DFT (LDA) run on TiWO₅ (I4mm) finished: lattice constant a = 5.103 Å, lattice constant c = 9.187 Å, density = 4.328 g/cm³
PBE+U run on ZnRhCrO₄ (P4₃22) finished: lattice constant a = 6.029 Å, lattice constant c = 8.556 Å
PBE+U run on Cs₄K₂Fe₂O₅ (P4₂/mnm) finished: lattice constant a = 7.157 Å, lattice constant c = 13.06 Å
DFT (LDA) run on TiTa₂NbC₄ (Cmmm), (001) biaxial strain, ε = -1.6% finished: lattice constant a = 6.108 Å, lattice constant b = 8.642 Å, lattice constant c = 3.135 Å, density = 11.05 g/cm³, mean distance to the nearest neighbour = 2.154 Å, shortest distance from Ti to its first shell of neighbours = 2.133 Å
DFT-r2SCAN run on SnGeS2Se2, sheet, -1% uniaxial strain along a shortest lattice vector finished: lattice constant a = 3.598 Å, lattice constant b = 6.313 Å, mean distance to the nearest neighbour = 2.516 Å, height between the outermost atoms = 3.178 Å, shortest distance from Ge to its first shell of neighbours = 2.470 Å, longest distance from Ge to its first shell of neighbours = 2.560 Å
DFT-PBE run on MnSe (I4̄m2), (110) biaxial strain, ε = -2.4% finished: lattice constant a = 4.161 Å, lattice constant c = 5.576 Å, density = 4.613 g/cm³, mean distance to the nearest neighbour = 2.504 Å, shortest distance from Se to its first shell of neighbours = 2.504 Å, longest distance from Se to its first shell of neighbours = 2.504 Å [measured: unstrained MnSe (cubic, Fm-3m): density 5.45 g/cm³ (298 K)]
DFT-PBEsol run on CSi₂O₆ (C222), at 2 gigapascals finished: lattice constant a = 4.862 Å, lattice constant b = 8.100 Å, lattice constant c = 5.236 Å, density = 2.644 g/cm³, mean distance to the nearest neighbour = 1.476 Å, mean distance from the C site to its 4 nearest neighbours = 1.371 Å
PBE+U run on NaMn₃O₆F (R3̄) finished: lattice constant a = 8.901 Å, lattice constant c = 10.29 Å